- Mg5Se4Te [R3m, #160]: r2SCAN heat of formation -1.4 eV/atom
- MgGa2SiN4 [I-42m, #121]: RPA@r2SCAN heat of formation -0.9 eV/atom
- Ni4Cu5Ru3 [P3m1]: HSE06 heat of formation 0.2 eV/atom
- CaMgZn2Se4 [P1]: PBEsol heat of formation -1.0 eV/atom
- KBi2NbS6 [C2/m, #12]: PBEsol heat of formation -0.7 eV/atom
- TaAu2 [Immm, #71]: vdW-DF3-opt1 heat of formation -0.1 eV/atom
- W4Ta3ReSn4 [Amm2]: r2SCAN+rVV10 heat of formation 0.1 eV/atom
- RuO4 [C2/c, #15]: LDA heat of formation -1.0 eV/atom [expt.: formation enthalpy -240 kJ/mol (monoclinic, 298 K)]
- ZrFeRhTl [F-43m]: MACE-MPA-0 (machine-learned potential) heat of formation -0.2 eV/atom
- LuIn2 [P6/mmm, #191]: MACE-MPA-0 (machine-learned potential) heat of formation -0.3 eV/atom
- C12Br8N4S2 [C2/m, #12]: r2SCAN+D3(BJ) heat of formation 0.3 eV/atom
- Ag8SiGe3S12 [P1]: PBEsol heat of formation -0.3 eV/atom
- FePdMn2N [P4/mmm, #123]: PBEsol heat of formation -0.2 eV/atom
- Sr2Ag2ZrSe4S [Cm, #8]: HSE06 heat of formation -1.4 eV/atom
- Fe2Si [P-3m1, #164], ferromagnetic configuration: RPA@PBEsol (remark: doubtful: it includes the strain energy of another functional's geometry) heat of formation -0.3 eV/atom [expt.: Fe2Si (phase not stated): formation enthalpy -77.9 kJ/mol]
- InAlAs2 [P3m1, #156]: RPA@r2SCAN heat of formation -0.5 eV/atom
- TaMo5W3 [Imm2, #44]: PET-OMat-S (machine-learned potential) heat of formation -0.1 eV/atom
- ScBiS3 [P-1], P-1 order with 75% unlike pairs: WC (remark: doubtful: it includes the strain energy of another functional's geometry) heat of formation -1.2 eV/atom
- Sc2TaFe [Imm2]: PBEsol heat of formation 0.0 eV/atom
- MnFe3 [P4/mmm, #123]: PET-OMat-S (machine-learned potential) heat of formation 0.0 eV/atom
- Cd3SnSi2O8 [C2/m, #12]: HSE06 heat of formation -1.8 eV/atom
- Co2Ag3Al2 [C2/m, #12]: WC (remark: doubtful: it includes the strain energy of another functional's geometry) heat of formation 0.0 eV/atom
- V3Pt5 [Cmmm, #65]: SevenNet-0 (machine-learned potential) heat of formation -0.5 eV/atom
- TaNiGe [Imm2, #44]: LDA heat of formation -0.5 eV/atom
- α-ThSi2-type LaSi2 [I41/amd, #141]: HSE06 heat of formation -0.7 eV/atom [expt.: formation enthalpy -0.633 eV/atom (298 K)]
- Co3Ga2Al2 [R-3m, #166]: SOGGA (remark: doubtful: it includes the strain energy of another functional's geometry) heat of formation -0.4 eV/atom
- C5FeTe5 [C2/c]: MS-PBEl (remark: doubtful: it includes the strain energy of another functional's geometry) heat of formation 1.4 eV/atom
- SnMoSe4 [C2/m, #12]: r2SCAN+rVV10 heat of formation -0.4 eV/atom
- TaNb4CrC3 [Cm, #8]: r2SCAN heat of formation -0.5 eV/atom
- PbF4 [C2/c, #15]: LDA (remark: doubtful: it includes the strain energy of another functional's geometry) heat of formation -2.1 eV/atom [expt.: PbF4 (I4/mmm): formation enthalpy -222.3 kcal/mol, or -1.928 eV/atom (single crystal, 298 K)]
- Y2MnZn4Ga3 [P-4m2, #115]: PET-OMat-S (machine-learned potential) heat of formation -0.4 eV/atom
- ZnGeSe3 [R-3]: MACE-MPA-0 (machine-learned potential) heat of formation -0.3 eV/atom